GGA-PBE predicts that a two-dimensional crystal of VPO$_{3}$ (remark: doubtful: a missing or small moment may come from starting with too little spin, or none) has an ionisation energy of 5.05 eV.
revPBE gives trigonal indium gallium antimonide (In$_{2}$GaSb$_{3}$) [P3m1, no. 156] (remark: doubtful: it includes the strain energy of another functional's geometry) a formation energy of -0.16 eV/atom.
HSE06@PBE predicts that tetragonal GaBIn$_{2}$P$_{4}$ [P-4m2, no. 115] (3/3 superlattice) has a calculated bandgap of 1.16 eV.
HSE06@PBE gives a two-dimensional crystal of Cd$_{2}$AsI a calculated bandgap of 1.00 eV.
HSE06@PBE predicts that trigonal aluminum gallium nitride (AlGaN$_{2}$) [P3m1, no. 156] (4/4 superlattice) has a calculated bandgap of 3.76 eV.
PET-OMat-S (machine-learned potential) predicts that orthorhombic tantalum vanadium niobium nitride (TaVNb$_{2}$N$_{4}$) [Pmm2, no. 25] (1/1 superlattice) has a formation energy of -1.15 eV/atom.
LDA gives CdZn3SeSTe2 [P3m1] (3 + 3 superlattice) a formation energy of -0.46 eV/atom.
HSE06@PBE gives a sheet of Ga2TeSe a calculated bandgap of 1.93 eV.